Calculated properties

crystal	space group	case	theory	remark	result	experimental value
SrCuO2	Cmcm	-1.2% uniaxial strain along [001]	rMS-RPBEl	-	density of electronic states g(E) within roughly 0.2 eV on either side of the Fermi level 0.169 states/eV per atom	-
MgCo2O3	Cmmm, No. 65	-	GGA-PBEsol	-	density of electronic states g(E) within roughly 0.2 eV on either side of the Fermi level 0.930 states/eV per atom; spin polarization near E_F -70.14 %; largest local magnetic moment (spin contribution) 1.480 μ_B	-
alpha-Hg	R-3m, No. 166	-	DFT-LDA	-	density of electronic states g(E) within roughly 0.2 eV on either side of the Fermi level 0.322 states/eV per atom	-
TiAu3	Pmmn, No. 59	-	revTPSS	-	density of electronic states g(E) within roughly 0.2 eV on either side of the Fermi level 0.646 states/eV per atom	-
Cr6IrRh	Pm-3, No. 200	(001) biaxial strain, ε = +2%	v2-sregTM	-	density of electronic states g(E) within roughly 0.2 eV on either side of the Fermi level 1.575 states/eV per atom	-
TiPt2S5Se	P3m1	+2% biaxial strain in the (0001) plane	rev-vdW-DF2	-	density of electronic states g(E) within roughly 0.2 eV on either side of the Fermi level 0.185 states/eV per atom; strain energy 7.988 meV atom⁻¹; avg. in-plane stress (+ = tension) 3.442 GPa	-
Co4Cu3Al	Cm	-	LDA (VWN)	-	density of electronic states g(E) within roughly 0.2 eV on either side of the Fermi level 1.053 states/eV per atom; spin polarization near E_F -55.82 %; largest local magnetic moment (spin contribution) 1.410 μ_B	-
Mo2VSi2	P4/mbm, No. 127	(001) biaxial strain, ε = +1.2%	LAK	-	density of electronic states g(E) within roughly 0.2 eV on either side of the Fermi level 0.667 states/eV per atom	-
TiPt3SiGe	P-6m2	-	r²SCAN	-	density of electronic states g(E) within roughly 0.2 eV on either side of the Fermi level 0.432 states/eV per atom; spin polarization near E_F 21.86 %; largest local magnetic moment (spin contribution) 0.527 μ_B	-
Ta6V2Pd	Immm	+1.5% uniaxial strain along [010], other dimensions held	r²SCAN	-	density of electronic states g(E) within roughly 0.2 eV on either side of the Fermi level 0.870 states/eV per atom; strain energy 3.566 meV atom⁻¹; uniaxial tensile stress (negative in compression) 4.366 GPa	-
Rh2Li3	R-3m, No. 166	at 4 GPa	GGA-PBEsol	-	density of electronic states g(E) within roughly 0.2 eV on either side of the Fermi level 0.876 states/eV per atom	-
HfVSeTe3	Pm, No. 6	-	r2SCAN+rVV10	-	density of electronic states g(E) within roughly 0.2 eV on either side of the Fermi level 0.356 states/eV per atom; spin polarization near E_F 44.89 %; G_H 18.70 GPa; Hill-averaged Young's modulus 47.06 GPa; largest local magnetic moment (spin contribution) 1.782 μ_B; ν_H 0.258	-
Ta4CrC4	I4/m, No. 87	-	GGA-PBEsol	-	density of electronic states g(E) within roughly 0.2 eV on either side of the Fermi level 0.315 states/eV per atom	-
YAs	Pm-3m	on the lattice of YSb	rMS-RPBEl	-	density of electronic states g(E) within roughly 0.2 eV on either side of the Fermi level 0.446 states/eV per atom	-
Ti2TaMo	P4/mmm	on the lattice of Ti2TaFe	MS1	-	density of electronic states g(E) within roughly 0.2 eV on either side of the Fermi level 1.320 states/eV per atom; average v_F 3.877 10⁵ m/s	-
LaCo2	Fd-3m, No. 227	nonmagnetic calculation	GGA-PBEsol	doubtful	density of electronic states g(E) within roughly 0.2 eV on either side of the Fermi level 1.399 states/eV per atom	-
BaNi2Si	P63/mmc, No. 194	-	HSE	-	density of electronic states g(E) within roughly 0.2 eV on either side of the Fermi level 0.591 states/eV per atom	-
ZrNiSi	P-62m, No. 189	lattice fixed to that of ZrRuSi	SG4	-	density of electronic states g(E) within roughly 0.2 eV on either side of the Fermi level 0.492 states/eV per atom	-
corundum-type V2O3	R-3c, No. 167	(11-20) biaxial strain, ε = +1%	MS-B86bl	-	density of electronic states g(E) within roughly 0.2 eV on either side of the Fermi level 0.354 states/eV per atom; spin polarization near E_F 100 %; largest local magnetic moment (spin contribution) 1.916 μ_B	unstrained V2O3 (R-3c): ordered moment 1.2 μB (for V)
Rb2ScRuO6	Fm-3m	-	r²SCAN	-	density of electronic states g(E) within roughly 0.2 eV on either side of the Fermi level 0.439 states/eV per atom; G_H 84.47 GPa; Hill-averaged Young's modulus 210.9 GPa; elastic stiffness c11 258.6 GPa; elastic stiffness c12 80.35 GPa; elastic stiffness c44 81.50 GPa	-
NbPd2	Immm, No. 71	at 9 GPa	r²SCAN	-	density of electronic states g(E) within roughly 0.2 eV on either side of the Fermi level 0.564 states/eV per atom; average v_F 6.005 10⁵ m/s	-
CoCuIn	I4mm, No. 107	-	BEEF-vdW	-	density of electronic states g(E) within roughly 0.2 eV on either side of the Fermi level 0.719 states/eV per atom; average v_F 2.898 10⁵ m/s; G_H 41.74 GPa; Hill-averaged Young's modulus 112.0 GPa; elastic stiffness c11 146.4 GPa; elastic stiffness c12 102.4 GPa	-
MnV2Te4	Cm, No. 8	-	BEEF-vdW	-	density of electronic states g(E) within roughly 0.2 eV on either side of the Fermi level 0.823 states/eV per atom; spin polarization near E_F -5.79 %; largest local magnetic moment (spin contribution) 3.245 μ_B	-
RhAs	P63/mmc, No. 194	lattice fixed to that of CoAs	LDA (VWN)	-	density of electronic states g(E) within roughly 0.2 eV on either side of the Fermi level 0.437 states/eV per atom; average v_F 7.467 10⁵ m/s	-